Zr2TiBi (Cmcm, No. 63), -2.25% uniaxial strain along [001] | PBEsol | longest distance from Zr to its first shell of neighbours: 3.380 Å | mean transverse strain: 1.075 %
Zr2Co2Li (Immm, No. 71) | r²SCAN | longest distance from Zr to its first shell of neighbours: 3.090 Å
ZrTi4Ir (C2/m, No. 12), +1.5% biaxial strain in the (001) plane | r²SCAN | longest distance from Zr to its first shell of neighbours: 3.262 Å | strain normal to the (001) plane: -1.246 %
lakargiite (CaZrO3), +2.4% biaxial strain in the (010) plane | HSE06 | longest distance from Zr to its first shell of neighbours: 2.137 Å | strain normal to the (010) plane: -1.313 %
Hf3ZrO8 (Amm2) | r²SCAN | longest distance from Zr to its first shell of neighbours: 2.071 Å
ZrTi3B2 (P-1, No. 2) | r²SCAN | longest distance from Zr to its first shell of neighbours: 2.540 Å
Ni2ZrTi (C2/m, No. 12), at 5 GPa | r²SCAN | longest distance from Zr to its first shell of neighbours: 2.669 Å | change in volume: -3.047 %
ZrTi2PdNi3P4 (Pm), -1.5% biaxial strain in the (001) plane | r²SCAN | longest distance from Zr to its first shell of neighbours: 2.944 Å | strain normal to the (001) plane: 1.214 %
Cs2Cu2ZrTe4 (C222), -2.25% biaxial strain in the (001) plane | HSE06 | longest distance from Zr to its first shell of neighbours: 2.719 Å | strain normal to the (001) plane: 1.175 %
Zr2Te (Cmcm), +3% biaxial strain in the (010) plane | r²SCAN | longest distance from Zr to its first shell of neighbours: 3.264 Å | strain normal to the (010) plane: -2.192 %
C49 ZrSi2, +1.5% uniaxial strain along [100] | r²SCAN | longest distance from Zr to its first shell of neighbours: 2.994 Å | mean transverse strain: -0.396 %
HfZr6In (Amm2), -1.6% uniaxial strain along [001] | r²SCAN | longest distance from Zr to its first shell of neighbours: 3.258 Å | mean transverse strain: 0.517 %
HfZr3NbN5 (Imm2) | r²SCAN | longest distance from Zr to its first shell of neighbours: 2.315 Å
Pb3ZrTiRuO9 (Amm2, No. 38), +1.2% biaxial strain in the (100) plane | r²SCAN | longest distance from Zr to its first shell of neighbours: 2.237 Å | strain normal to the (100) plane: -0.849 %
Ba2YZrO6 (C2/m), at 15 GPa | r²SCAN | longest distance from Zr to its first shell of neighbours: 2.050 Å | change in volume: -9.531 %
Hf5ZrSn2Ge (Amm2, No. 38), +1.2% uniaxial strain along [010] | r²SCAN | longest distance from Zr to its first shell of neighbours: 3.312 Å | mean transverse strain: -0.366 %
Zr3TiCo4Ge4 (Pm), +1.6% uniaxial strain along [100] | r²SCAN | longest distance from Zr to its first shell of neighbours: 3.463 Å | mean transverse strain: -0.401 %
ZrCoGe (Pnma, No. 62), -0.5% biaxial strain in the (001) plane | r²SCAN | longest distance from Zr to its first shell of neighbours: 3.490 Å | strain normal to the (001) plane: 0.460 %
Ba3ZrTi2O9 (Pmm2, No. 25), at 6 GPa | r²SCAN | longest distance from Zr to its first shell of neighbours: 2.118 Å | change in volume: -3.738 %
ZrW2MoSe3S5 (Pm, No. 6), +1% uniaxial strain along [100] | r2SCAN+D3(BJ) | longest distance from Zr to its first shell of neighbours: 2.697 Å | mean transverse strain: -0.187 %
Zr3AlN (Cmcm, No. 63), +1.5% uniaxial strain along [001] | r²SCAN | longest distance from Zr to its first shell of neighbours: 2.335 Å | mean transverse strain: -0.392 %
ZrMnPt2 (Pmmm, No. 47) | PBEsol (remark: not the ground state) | longest distance from Zr to its first shell of neighbours: 2.806 Å
Hf3ZrC2 (Pm, No. 6), -2% uniaxial strain along [010] | r²SCAN | longest distance from Zr to its first shell of neighbours: 2.330 Å | mean transverse strain: 0.496 %
Sc2HfZr2Co2 (P1), -2% uniaxial strain along [100] | r²SCAN | longest distance from Zr to its first shell of neighbours: 2.811 Å | mean transverse strain: 0.676 %